We ran PBE+D3(BJ) on ordered Zr0.5Ti0.5S2 in P-3m1 and found that its lattice constant a is 3.508 Å, its lattice parameter c is 11.22 Å, its D_calc is 3.712 g cm⁻³ and its ⟨dNN⟩ is 2.488 Å.
We ran MACE-MPA-0 (machine-learned potential) on Li2TaOsO6 in R3 and found that its atomic volume is 11 Å^3/atom.
We ran DFT (PBE) on InAlO3 (indium aluminum oxide) in C2/m (pressurized to 2 GPa) and found that its lattice constant a is 12.94 Å, its lattice constant b is 3.186 Å, its lattice parameter c is 5.956 Å, its D_calc is 5.233 g cm⁻³, its ⟨dNN⟩ is 1.849 Å and its shortest bond length from Al to its first coordination sphere is 1.761 Å.
We ran HSE06+D3(BJ)-ATM on CO2 (carbon dioxide) in P6222 and found that its theoretical lowest direct band-gap energy E_dir is 8.703 eV.